Task: estimate the r2SCAN+rVV10 result for a parallel bilayer of MoGe2N4 sliding from AbBcBbA BcCaCcB to AbBcBbA CaAbAaC stacking (sites lettered from the bottom, anions in capitals) (remark: not checked against measurements).
Answer: C$_{11}$ (2D, monolayer) 478.3 N/m and C$_{12}$ (2D, monolayer) 152.6 N/m

Task: estimate the r2SCAN+rVV10 result for antiparallel bilayer CdI$_2$ sliding from AbC AcB to AbC BaC stacking (sites lettered from the bottom, anions in capitals) (remark: not checked against measurements).
Answer: C$_{11}$ (2D, monolayer) 30.3 N/m and C$_{12}$ (2D, monolayer) 10.2 N/m